Calculated properties

| Formula | Space group | Method | Result |
|---|---|---|---|
| HfCoRu2Al2 | P-3m1 | r2SCAN, from the Fermi surface | mean plasma frequency 3.94 eV |
| scheelite GeHfO4 | - | HSE06 hybrid DFT | theoretical least direct gap 6.36 eV |